First-principles data

Within PBEsol, orthorhombic Y<sub>3</sub>GeC (Cmcm) is found to have a Θ<sub>D</sub> (elastic) of 356.3 K. Within MACE-MPA-0 (machine-learned potential), rhombohedral NbMo<sub>6</sub> (R-3m) is found to have a V/N of 16.0 Å³ per atom. Mn at the W position in tetragonal ordered W<sub>0.5</sub>Mo<sub>2.5</sub>Al (P-4m2) (1 in 4) was studied in r2SCAN+rVV10, where its density of states within about 0.4 eV of the Fermi energy equals 0.453 states/eV per atom. A sheet of MoVPt2Se8 (P2) (1 layer) was studied in rVV10, where its formation energy from the elements equals -0.28 eV atom⁻¹. Nb at the Hg position in stannite Cu<sub>2</sub>HgGeS<sub>4</sub> (1 in 5) was studied in PBEsol+DMFT, where its highest long-lived on-site d-electron moment in the paramagnetic (PM) phase equals 1.010 μB and its largest equal-time local magnetic moment of any d shell equals 1.752 μB. The (110) surface of NiAlGe (F-43m) (5.9 Å film) was studied in PBEsol, where its density of states within about 0.2 eV of the Fermi energy equals 0.423 states/eV per atom. Within PBEsol, a neutral Ag vacancy (site 1 of 3) in Ba4Ag3Ga (Pmm2) (32-atom cell) is found to have a density of states within about 0.4 eV of the Fermi energy of 0.840 states/eV per atom. Within r²SCAN, the (11-20) surface of Fe2CoNi (R3m) (3.7 Å film) is found to have a theoretical VBM–CBM gap of 0.00 eV. Within PBEsol, As at the Se position (site 2 of 2) in tetragonal ordered PbS<sub>0.25</sub>Se<sub>0.75</sub> (P4/mmm) (1 in 12) (remark: doubtful) is found to have a total spin moment per cell of 0.253 μB and a highest spin moment of any atom of 0.042 μB. A neutral Pd-on-Fe antisite (next to 8 Co and 4 Fe) in Fe3Co7Pd2 (Pmmm) (36-atom cell) was studied in r²SCAN, where its density of states within about 0.4 eV of the Fermi energy equals 0.725 states/eV per atom, its degree of spin polarisation around E<sub>F</sub> equals -64.37 %, its total spin moment per cell equals 64.2 μB and its highest spin moment of any atom equals 3.142 μB. monoclinic In<sub>2</sub>AlGa<sub>3</sub>P<sub>6</sub> (Cm) was studied in PET-OMAD-S (machine-learned potential), where its Hill-averaged shear modulus G<sub>H</sub> equals 34.01 GPa, its isotropic Young's modulus in the Voigt–Reuss–Hill (VRH) scheme equals 87.32 GPa, its largest normal-mode wavenumber at the simulation cell's Brillouin-zone center equals 445.9 cm⁻¹, its formation energy referenced to the C2/m phases of InGa<sub>2</sub>P<sub>3</sub> and InAl<sub>2</sub>P<sub>3</sub> equals -1.755 meV atom⁻¹, its Hill-averaged Poisson ratio equals 0.284 and its hardness (Vickers, empirical estimate) equals 5.135 GPa. Within r2SCAN+D3(BJ), a neutral Se vacancy (5-fold site) in Ca6ZrSe8 (Fm-3m) (30-atom cell, from the pure elements) (remark: doubtful: it includes the strain energy of another functional's geometry) is found to have a defect formation energy of 4.97 eV. Within HSE06, a (001) slab of cubic RhAsS (P2<sub>1</sub>3) (14.4 Å film) is found to have a CBM depth below vacuum of 4.52 eV. A (010) slab of PtSn4-type IrSn<sub>4</sub> (23.0 Å film) was studied in PBEsol (remark: doubtful), where its density of states within about 0.2 eV of the Fermi energy equals 0.431 states/eV per atom. tetragonal Cs<sub>2</sub>VOF<sub>5</sub> (I4mm) was studied in AM05 (remark: doubtful), where its CBM effective mass equals 9.03 m₀. Within SevenNet-0 (machine-learned potential), Ba2SrRu3O9 (R-3m) is found to have a formation energy from the elements of -1.80 eV atom⁻¹. orthorhombic Zr<sub>2</sub>Ti<sub>2</sub>Fe<sub>2</sub>As<sub>3</sub> (Amm2) was studied in PET-OMat-S (machine-learned potential) (remark: doubtful: it relaxed to a cell whose proportions differ from the given one's by over 8%), where its V/N equals 15.9 Å³ per atom. Hg2Mg4SSe5 (Cm) was studied in PET-OMAD-S (machine-learned potential), where its bulk modulus B equals 48 GPa. Within vdW-DF2, Ti substituting for Zr in Zr2Pd9Ga (P4/mmm) (1 in 4) is found to have a density of states within about 0.4 eV of the Fermi energy of 0.352 states/eV per atom. The (100) surface of SrTiNiAs2 (I-4m2) (5.9 Å film) was studied in HSE06, where its theoretical VBM–CBM gap equals 0.00 eV. La substituting for Sr in Sr2Pd6BSi (R-3m) (1 in 8) was studied in PBEsol, where its density of states within about 0.4 eV of the Fermi energy equals 0.396 states/eV per atom. Within PBEsol, a (11-20) slab of hexagonal V<sub>4</sub>AuAlC<sub>2</sub> (P-6m2) (7.2 Å film) is found to have a γ<sub>surf</sub> of 3.04 J/m^2. hexagonal Sc<sub>2</sub>TiB<sub>6</sub> (P6/mmm) was studied in r²SCAN, where its density of states within about 0.2 eV of the Fermi energy equals 0.258 states/eV per atom. Neutral C in an interstitial position in hexagonal Th<sub>7</sub>Te<sub>12</sub> (P-6) (38-atom cell) was studied in r2SCAN-L, where its density of states within about 0.4 eV of the Fermi energy equals 0.265 states/eV per atom. Within r²SCAN, hexagonal Hf<sub>4</sub>C<sub>2</sub>SbAs (P-6m2) is found to have a density of states within about 0.2 eV of the Fermi energy of 0.481 states/eV per atom. Within MS1, MoPt2Si3 (Pmc21) is found to have a density of states within about 0.4 eV of the Fermi energy of 0.197 states/eV per atom. In substituting for Ge in Cu2Sb-type MnAlGe (P4/nmm) (1 in 8) was studied in r²SCAN, where its lattice constant a equals 3.881 Å, its lattice constant c equals 6.031 Å, its avg. dopant–NN distance (9 neighbors) equals 2.721 Å and its change in average atomic volume equals 2.049 %. Within BEEF-vdW, Pb4Sn4SeS5Te2 (Fmm2) is found to have a formation energy from the elements of -0.47 eV atom⁻¹. The (11-20) surface of SrGaSiH (P3m1) (4.2 Å film) was studied in r²SCAN (remark: doubtful), where its separation of the closest pair of atoms equals 1.645 Å. Within optPBE-vdW, tetragonal MoPtPdNi (P4mm) is found to have a density of states within about 0.4 eV of the Fermi energy of 0.896 states/eV per atom. orthorhombic YAgTeS (Cmm2) was studied in BEEF-vdW (remark: doubtful), where its harmonic mean of the directional hole effective masses equals 0.333 m₀. Within LDA, a (010) slab of orthorhombic NiBi<sub>3</sub> (Pnma) (10.2 Å film) (remark: doubtful: it includes the strain energy of another functional's geometry) is found to have a γ<sub>surf</sub> of 0.67 J/m^2.